Simulation summary

Sr2Sc3InO8 (space group Cm, No. 8), +0.75% (100) biaxial strain; SevenNet-0 (machine-learned potential); strain energy 1.025 meV atom⁻¹; average in-plane normal stress (+ tensile, − compressive) 1.653 GPa
AlBP2 (space group R3m), +2.4% shear strain between [1-100] and [0001]; CHGNet 0.3.0 (machine-learned potential); strain energy 0.725 meV atom⁻¹; shear stress 0.586 GPa
alpha′-Ag3In (space group Pm-3m), +5.4% shear strain between [110] and [001]; r²SCAN+rVV10 (remark: doubtful); strain energy 4.681 meV atom⁻¹
ordered ZnS0.4Se0.4Te0.2 (space group R3m, No. 160), (10-10) biaxial strain, ε∥ = +3%, ε⊥ = 0; SG4; strain energy 16.81 meV atom⁻¹; average in-plane normal stress (+ tensile, − compressive) 3.985 GPa
Fr3CsPt2H4 (space group Amm2, No. 38), -1.5% (100) biaxial strain; r²SCAN+SOC; strain energy 1.485 meV atom⁻¹; average in-plane normal stress (+ tensile, − compressive) -0.609 GPa
MgCd3SSe3 (space group R3m), -1% biaxial strain in the (0001) plane; PET-OMat-S (machine-learned potential); strain energy 1.406 meV atom⁻¹; average in-plane normal stress (+ tensile, − compressive) -0.821 GPa
Mg2Si (space group Fm-3m, No. 225), uniaxially strained by +2% along [111], zero transverse strain; vdW-DF3-opt2; strain energy 2.868 meV atom⁻¹; stress along the uniaxial loading direction (positive for tension) 2.156 GPa
YSH (space group P-6m2, No. 187), -0.8% (11-20) biaxial strain; PET-OMat-S (machine-learned potential); strain energy 1.280 meV atom⁻¹; average in-plane normal stress (+ tensile, − compressive) -1.769 GPa
sphalerite ZnSe, uniaxial [111] strain of +1.5%; GAM; strain energy 1.272 meV atom⁻¹; stress along the uniaxial loading direction (positive for tension) 1.215 GPa
Cu2ZnHfS4 (space group I-42m, No. 121), (001) biaxial strain, ε∥ = +1.6%, ε⊥ = 0; PBEsol+U; strain energy 5.071 meV atom⁻¹; average in-plane normal stress (+ tensile, − compressive) 2.660 GPa
BeZnS2 (space group P-4m2, No. 115), (001) biaxial strain, ε∥ = +3%, ε⊥ = 0; DFT-r2SCAN; strain energy 16.64 meV atom⁻¹; average in-plane normal stress (+ tensile, − compressive) 5.106 GPa
Zr5Co (space group P4/mmm, No. 123), [100], [001] shear strain component = +1.5%; EAM (force field); strain energy 0.836 meV atom⁻¹; shear stress 0.867 GPa